* Bi5SbTe9 (Cm): rev-vdW-DF2 (remark: doubtful: the gap is so narrow that the bands may be inverted) me* 0.09 m0
* Cu4Al4S4TeSe3 (Pm): r²SCAN me* 0.21 m0